hexagonal CrAs (P6₃/mmc)
functional: r2SCAN meta-GGA
shear modulus: 67 GPa
Young's modulus: 166 GPa

tetragonal YAu₂Si₂ (I4/mmm)
functional: DFT (PBEsol)
shear modulus: 50 GPa
Young's modulus: 132 GPa

cubic Sc₄Co₇Ge₆ (Im-3m)
functional: r2SCAN meta-GGA
shear modulus: 102 GPa
Young's modulus: 246 GPa

triclinic Sc₂₃WSe₂₄S₂₄ (P1)
functional: r2SCAN meta-GGA
shear modulus: 34 GPa
Young's modulus: 85 GPa

trigonal Ta₂NbS₆ (P-31m)
functional: r²SCAN+D4
shear modulus: 30 GPa
Young's modulus: 73 GPa

NaCa2Ge3O8(OH) (P-1)
functional: r2SCAN meta-GGA
shear modulus: 39 GPa
Young's modulus: 101 GPa

filled skutterudite Co₄SnSb₁₂
functional: r2SCAN meta-GGA
shear modulus: 54 GPa
Young's modulus: 135 GPa

HgZn2S3 (Cc)
functional: r²SCAN+rVV10
shear modulus: 26 GPa
Young's modulus: 71 GPa

cubic CaYAl₄ (F-43m)
functional: r2SCAN meta-GGA
shear modulus: 55 GPa
Young's modulus: 132 GPa

tetragonal Fe₂Co₅Ni₅ (P4/mmm)
functional: r2SCAN meta-GGA
shear modulus: 94 GPa
Young's modulus: 246 GPa

monoclinic Tl₂PbZrSe₄ (C2/c)
functional: r²SCAN+rVV10
shear modulus: 24 GPa
Young's modulus: 60 GPa

monoclinic Cs₈Hg₇MnH₈F₄₈ (Cm)
functional: r2SCAN meta-GGA
shear modulus: 7 GPa
Young's modulus: 19 GPa